First-principles data

At the r2SCAN+D4 level, MgSeS (Cm) (remark: doubtful: it includes the strain energy of another functional's geometry) shows an alloy formation enthalpy from the R3̄m parent compounds MgSe₂ and MgS₂ of 20.81 meV atom⁻¹.